DFT results

DFT-HSE06 predicts that interstitial Mn in Zn4SeS3 [P-43m] (an ordered alloy) (remark: a lower state may be missing; less sure for a partly filled d or f shell; the host's gap may be too narrow; this method missed its lab check) has a transition level ε(+2/+1) measured from the VBM of 2.16 eV and a transition level ε(+2/+1) measured down from the CBM of 0.87 eV.

LAK on r²SCAN geometries predicts that an O atom (bonded to 1 In and 3 Zn; 2.76 Å from the defect) at two interstitial H from a split H2 (charge 0; as one H on metal and a hydroxyl; the metals nearest to either H are Zn at 1.7 Å, Zn at 1.8 Å, Zn at 2.2 Å, In at 2.6 Å and In at 2.8 Å) in non-crystalline In–Ga–Zn oxide with [In]:[Ga]:[Zn] = 2:1:3 (remark: such values missed their lab check; a learned potential made the glass) has a nuclear quadrupole coupling constant C_Q of ¹⁷O of -1.96 MHz.

r²SCAN molecular dynamics predicts that one impact of a neutral 25 eV Ar atom on bare MgO(100) (incident along the normal, aimed at a point 0.1 Å from the middle of the widest gap between the top atoms, on a line that passes 1.40 Å from O at the top and 1.45 Å from Mg at the top, slab at 0 K, depths below the host's highest atom, negative above it) (remark: the total energy wasn't well conserved; one trajectory, not a mean) has an Ek(slab) after 1.2 fs of 0.00 eV, an Ek(slab) after 7.1 fs of 0.00 eV, an Ek(slab) after 13 fs of 0.00 eV, an Ek(slab) after 19 fs of 0.04 eV, an Ek(slab) after 25.5 fs of 1.01 eV and an Ek(slab) after 28.6 fs of 2.96 eV.

DFT-HSE06 predicts that the W–Al complex (W(Hf)–Al(Zr)) in Hf1 O4 Zr1 [Pc] (polar orthorhombic phase, Hf and Zr in alternate (001) planes, charge +2, spin 1/2, about C1 symmetry, nucleus: W with 7 O at 1.83 to 2.20 Å, part of the defect, 3.27 Å from the atom with the most spin) has a N↑ − N↓ in the atom's Voronoi cell of -0.002 electrons and a d-projected spin magnetization within the atom's PAW sphere of -0.002 electrons.

rev-vdW-DF2 gives the band of the Si-O stretch of OH bonded to Si (one mode per cell) at the reacting site before the step O-HfCl(OH)2* + H2O → O-Hf(OH)3* + HCl (earlier: HfCl4 binds at O-H and loses Cl as HCl, then H2O replaces the grafted group's Cl with OH, releasing HCl (twice)) on α-cristobalite SiO2(101) with 4.9 single silanols per nm² (1.6 nm² cell) a mean internuclear distance r of the bonds taking part in the stretch of 1.629 Å.

r²SCAN molecular dynamics predicts that the recoil ejection of GeH from the surface of H-passivated 2×1 Ge(100) surface with each dimer atom capped by a single H (kick 25° from the outward normal at a random open azimuth to GeH as a whole, 3 Ge-Ge bonds to the surface, Ge 1.45 Å below the highest atom, 1.28 nm² cell at 0 K, one trajectory at 7.703 eV recoil) has a GeH center-of-mass kinetic energy along the surface normal at 13.2 fs of 5.45 eV, a GeH center-of-mass kinetic energy along the surface normal at 28.33 fs of 3.59 eV, a GeH center-of-mass kinetic energy along the surface normal at 45.68 fs of 2.19 eV, a GeH center-of-mass kinetic energy along the surface normal at 69.37 fs of 1.38 eV, a GeH center-of-mass kinetic energy along the surface normal at 99.1 fs of 0.87 eV and a GeH center-of-mass kinetic energy along the surface normal at 134.16 fs of 0.66 eV.

PBEsol ΔSCF on r²SCAN+rVV10 geometries predicts that a surface Y atom (bonded to 5 O, and to O of the adsorbate; 1.0 Å below the adsorbate-free surface's top heavy atom; one of 3 alike) beside reacted HCOOH (split into CHO2 (on Y) and H (on O)) on clean bixbyite Y2O3(111) surface (at a coverage of 0.52/nm²) (remark: its lab check passed, but had no case like this; its calibration, in a metal, may not carry over; other products may be lower; less sure for a transition metal in a compound) has an EB(Y 3d5/2) (adsorbate-free surface E_vac = 0, calibrated to one experimental line) of 160.97 eV.

HSE06 on r²SCAN+rVV10 geometries predicts that polar orthorhombic Hf0.5Zr0.5O2 (space group 29) with cation-site Sr at 3.12% and compensating O vacancies on 1.56% of the O sublattice ((001) thin film, +2% epitaxial strain, one Zr16Hf15SrO63 SQS supercell, lowest unconstrained path found for ferroelectric switching of 32 f.u.) (remark: not checked against measurements; the path passes a structure below both polar states; its saddle is one of uniform reversal) has a polarization switching barrier of 9.3 meV per formula unit.

r²SCAN+rVV10//rev-vdW-DF2 predicts that HfCp(NH)Cl2 adsorbed on Hf/N-terminated HfN(100) (remark: the same calculation in rev-vdW-DF2 missed its lab check) has a ΔEf (vs. Hf(s), CH4(g), HCl(g), NH3(g), H2(g)) of -2.25 eV.

r²SCAN+rVV10 gives initially bare GaN(10-10), after replacing 1.0 N per nm² by 3 F each (0.99 nm² cell) a vacuum-referenced VBM of the slab's upper half of -7.20 eV and a CBM of the slab's upper half vs. vacuum of -5.09 eV.

r²SCAN+rVV10 predicts that the reaction Al-O + H2 → Al-H + H-O of one molecule with one Al-O bond in HfAl2O5 (amorphous) (at one 1.73 Å bond picked for a low product, with the attacked Al bonded to 4 O, and the leaving O to 3 Al at angles of 116° and 125° to the bond, at the transition state) (remark: a learned potential made the glass; the attacked bond doesn't fully break) has a Bader effective charge of the Al being attacked of 2.48 e, a Bader charge on the leaving O atom of -1.53 e, a Bader charge of the molecule-derived attacking H of -0.56 e and a partial charge (Bader) on the transferred H of 0.46 e.

r²SCAN molecular dynamics predicts that the antimony recoil atom in Ga1 Sb1 [F-43m] (144-atom simulation box at 0 K, 4 bonded Ga neighbours, knock-on along [0.17 -1 0.01] at 48° to the direction towards one of them, Ga atom 4.8 Å forward along the recoil axis and 1.8 Å off it) (remark: not checked against measurements; from the kinematics of one head-on collision with a free atom) has an E_min of H ions to transfer Ed (any surviving defect) of 461 eV, an E_min of He ions to transfer Ed (any surviving defect) of 122 eV, an E_min of B ions to transfer Ed (any surviving defect) of 50.1 eV, an E_min of F ions to transfer Ed (any surviving defect) of 32.1 eV, an E_min of Ar ions to transfer Ed (any surviving defect) of 20.2 eV and an E_min of As ions to transfer Ed (any surviving defect) of 15.9 eV.